a-TiSi2O6, one N2 molecule by rev-vdW-DF2 on r2SCAN+rVV10 geometries (remark: not checked against measurements; a learned potential made the glass) -> median Ea for permeation (highest transition state on the easiest route through the glass vs. the free gas, n = 5 cells) 1.19 eV, median diffusion barrier over 5 cells (highest point on the lowest-barrier path through the glass, relative to the lowest-energy site) 1.46 eV
a-GeO2, one He atom, at one cell's bottleneck, in a ring of 6 Ge and 6 O atoms, centred 2.1 Å from the nearest atom of the undisturbed glass, closest contact He to O 2.43 Å by PBE0-D3(BJ) on r2SCAN+rVV10 geometries (remark: not checked against measurements; a learned potential made the glass) -> percolation barrier for permeation through the glass, measured from the free gas 0.20 eV, migration energy Em (deepest site to the peak of the lowest-barrier path across the glass) 0.24 eV